| formula | case | method | remark | result |
|---|---|---|---|---|
| hydroxylated alpha-phase Al2O3 (0001) with 15.3 × 10¹⁴ bridging OH groups per cm² | Ru atom (in a molecule with no bond to the surface; bonded to 10 C) of intact adsorbed RuCp2, adsorbed at a surface density of 0.73 × 10¹⁴ per cm² | HSE06 ΔSCF on r2SCAN+rVV10 geometries | not checked against measurements; less sure for a transition metal in a compound | core-level Ru 3d5/2 binding-energy shift (relative to Ru bonded to 10 C in gaseous RuCp2) -0.85 eV |
| amorphous SiO2 with 4.1 OH per nm² | Ru atom (bonded to 2 O of the surface) of the adsorbed product of the step O-H* + O-Ru(C5H5)* → (O)2Ru* + CpH (earlier: RuCp2 binds at O-H and loses Cp as CpH), coverage 0.69 per nm² | r2SCAN ΔSCF on r2SCAN+rVV10 geometries | not checked against measurements; one small patch, and a learned potential made the glass; the surface is metastable, as it has a lower form; the product may have lower forms; less sure, as electrons probably drifted into a level that the hole pulls down; about the mean of a spin-split line; functionals disagree widely; less sure for a transition metal in a compound | core-level Ru 3d5/2 binding-energy shift (relative to Ru bonded to 10 C in gaseous RuCp2) 3.46 eV; final-state (screening) part of the Ru 3d5/2 shift (relative to Ru bonded to 10 C in gaseous RuCp2) 0.45 eV |